First-principles data

With r2SCAN, we obtain for Ca2YbBN3 (space group P4/mmm) a nearest neighbours (B–N) of 1.36 Å, a nearest neighbours (Ca–N) of 2.28 Å and a nearest neighbours (Yb–N) of 2.49 Å.
Calculations on InZn₃Pt₄La₂ (space group P4̄m2) with r2SCAN yield a quadrupole coupling size (In) of 122 MHz and a highest NQR line (In) of 20.3 MHz.